compound	space group	system	theory	remark	result
ordered NbW<sub>0.5</sub>Mo<sub>0.5</sub>(010) slab	Cmm2	4.6 Å film	DFT (PBEsol)	-	density of states N(E) averaged over approximately E<sub>F</sub> ± 0.2 eV 1.239 states/eV per atom
CoNiSi<sub>4</sub>(001) slab	C2/m	19.2 Å film	WC	-	density of states N(E) averaged over approximately E<sub>F</sub> ± 0.2 eV 0.280 states/eV per atom
TiSn<sub>2</sub>Se<sub>6</sub>	R-3	free-standing 2D crystal, 1 layer	DFT (LDA)	-	density of states N(E) averaged over approximately E<sub>F</sub> ± 0.2 eV 0.392 states/eV per atom
HfMoN2	P-6m2	-	DFT (PBE)	-	density of states N(E) averaged over approximately E<sub>F</sub> ± 0.2 eV 0.276 states/eV per atom; average v<sub>F</sub> 2.461 10⁵ m/s
MnP-type NiSi	Pnma	(100) surface, 5.1 Å film	DFT (PBE)	doubtful	density of states N(E) averaged over approximately E<sub>F</sub> ± 0.2 eV 0.743 states/eV per atom
iron (Fe)	Fm-3m	(110) surface, 6.0 Å film	DFT (LDA)	doubtful	density of states N(E) averaged over approximately E<sub>F</sub> ± 0.2 eV 1.961 states/eV per atom
ordered Hf<sub>0.5</sub>Ti<sub>0.5</sub>Si	Pmn2<sub>1</sub>	-	revPBE	-	density of states N(E) averaged over approximately E<sub>F</sub> ± 0.2 eV 0.276 states/eV per atom
CoFe	Cmmm	(010) surface, 4.0 Å film	DFT (PBE)	-	density of states N(E) averaged over approximately E<sub>F</sub> ± 0.2 eV 0.871 states/eV per atom; spin polarization near E<sub>F</sub> -66.42 %; maximum local spin moment 2.754 Bohr magnetons